With DFT (r2SCAN), we obtain for the Ge–Zr complex (Ge_Al–Zr_Al) in alpha-alumina (charge 0, atom: Zr with 6 O at 2.05 to 2.14 Å and 1 Ge at 2.55 Å, part of the defect) a net Bader charge on Zr in the ground state of 2.50 e.

With r2SCAN+rVV10, we obtain for Zr adatom on a free-standing GaSe monolayer containing a single top-layer Se vacancy (adsorbed from below) a Zr Bader charge of 1.21 e, a Hirshfeld spin moment of Zr of 1.74 μB, a net spin magnetization of 2 μB and a distance of closest approach between Zr and Se atoms of 2.63 angstrom.